[r2SCAN+rVV10//rev-vdW-DF2] atomic nitrogen adsorbed on molybdenum (110) with C₆H₆ preadsorbed at 1.7 per nm², 1.75 nm² cell (remark: the same calculation in rev-vdW-DF2 missed its lab check on clean surfaces; the clean surface's cell may differ in width): weakening of adsorption relative to the clean surface (positive if weaker) = -0.10 eV
[optB88-vdW//rev-vdW-DF2] SiH₃CH₃/CoSi(100) (Co/Si termination, Cp precoverage 1.9 nm⁻²), 1.56 nm² cell (remark: the same calculation in rev-vdW-DF2 missed its lab check on clean surfaces; it may split as it lands; the clean surface's cell may differ in width): weakening of adsorption relative to the clean surface (positive if weaker) = -0.06 eV